Simulation summary

The band of the Si-O stretch of OH bonded to Si (mixed with the motion of the slab's own bonds; bend of OH bonded to Si; the higher in wavenumber of 2 such; 8 modes per cell) at the reacting site before the step O-MoOCl3* + H → O-MoOCl2* + HCl (earlier: MoOCl4 binds at O-H and loses Cl as HCl) on α-cristobalite SiO2(101) surface with 4.9 single silanol groups per nm² (1.6 nm² cell) was studied in DFT (PBEsol), where its average interatomic distance in the bonds that stretch equals 1.634 angstrom.
Within HSE06-D3(BJ), the band of the O-H stretch of hydrogen-bonded OH bonded to Si (3 modes per cell) at the reacting site before the step O-H* + HfCl4 → O-HfCl3* + HCl on β-Si3N4(0001) with 6.0 OH/nm² and 6.0 NH/nm² (1.5 nm² cell) is found to have an average interatomic distance in the bonds that stretch of 0.968 angstrom.
Within rev-vdW-DF2, the band of the Hf-O stretch of OH bonded to two Hf (one mode per cell) at the reacting site after the step O-H* + MoO2Cl2 → O-MoO2Cl* + HCl on amorphous HfO2 surface carrying 6.7 × 10¹⁴ OH/cm² (1.2 nm² cell) (remark: one small patch, and a learned potential made the glass; the product may have lower forms) is found to have an average interatomic distance in the bonds that stretch of 2.132 angstrom.
Within DFT (PBEsol), the band of the Mo-Cl stretch of Cl bonded to Mo (mixed with the skeletal bend at Mo bonded to Cl, two O and S; one mode per cell) at the reacting site after the step S-H* + MoO2Cl2 → S-MoO2Cl* + HCl on SH/H-terminated Ge(100)-(2×1) (one of each per dimer, all SH on the same side of the dimer row) (1.3 nm² cell) (remark: the product may have lower forms) is found to have an average interatomic distance in the bonds that stretch of 2.272 angstrom.
The band of the symmetric C-H stretch of CH2 bonded to two C (one mode per cell) at the reacting site after the step Ru(chd)(CO)3 → Ru(chd)(CO)2* + CO (chd = 1,3-cyclohexadiene) on hydroxylated α-Al2O3(0001), with 15.3 bridging OH per nm² (1.4 nm² cell) was studied in r2SCAN+rVV10 (remark: the product may have lower forms), where its average interatomic distance in the bonds that stretch equals 1.098 angstrom and its k_∥ (Cartesian, interatomic, along the bond) equals 28.4 eV/Å².
The band of the C-C stretch of CH3 bonded to C (mixed with the rock of CH3 bonded to C; the higher in wavenumber of 2 such; one mode per cell) at the reacting site after the step N-H* + Hf(NEtMe)4 → N-Hf(NEtMe)3* + HNEtMe on NH2/H-terminated Si(100)-(2×1) (one of each per dimer, all NH2 on the same side of the dimer row) (1.2 nm² cell) was studied in DFT (PBEsol) (remark: the product may have lower forms), where its average interatomic distance in the bonds that stretch equals 1.527 angstrom.
Within DFT (PBEsol), the band of the O-H stretch of weakly hydrogen-bonded OH bonded to two Zn (one mode per cell) at the reacting site before the step O-H* + O-SiH3* → (O)2SiH2* + H2 (earlier: SiH3(NiPr2) binds at O-H and loses NiPr2 as HNiPr2) on amorphous InGaZnO4 surface carrying 6.9 × 10¹⁴ OH/cm² (1.2 nm² cell) (remark: one small patch, and a learned potential made the glass) is found to have an average interatomic distance in the bonds that stretch of 0.985 angstrom.
Within r2SCAN+rVV10, the band of the Ru-F stretch of F bonded to Ru and W (2 modes per cell) at the reacting site after the step WF4* → WF3* + F* (earlier: WF6 dissociates at its bond to F, then the fragment gives F to the face) on bare ruthenium (0001) substrate (1.0 nm² cell) (remark: the product may have lower forms) is found to have an average interatomic distance in the bonds that stretch of 2.224 angstrom, a k_∥ (Cartesian, interatomic, along the bond) of 3.4 eV/Å² and a share of the assigned vibration in the band of 77 %.
Within r2SCAN+rVV10, the band of the C-H stretch of CH3 bonded to C (the lower in wavenumber of 2 such; 2 modes per cell) at the reacting site after the step SiH3(NiPr2) → SiH3* + NiPr2* on bare molybdenum (110) substrate (1.1 nm² cell) (remark: the product may have lower forms) is found to have an average interatomic distance in the bonds that stretch of 1.101 angstrom and a k_∥ (Cartesian, interatomic, along the bond) of 27.4 eV/Å².
The band of the symmetric Ir-O stretch of OH bonded to two Ir (one mode per cell) at the reacting site after the step RuCp2 → C10H9Ru* + H* (RuCp2 dissociates at a C-H bond of a ring) on Ir(111), with a quarter layer of O in fcc hollows (2×2) (1.0 nm² cell) was studied in r2SCAN+rVV10 (remark: the product may have lower forms), where its average interatomic distance in the bonds that stretch equals 2.140 angstrom and its k_∥ (Cartesian, interatomic, along the bond) equals 4.9 eV/Å².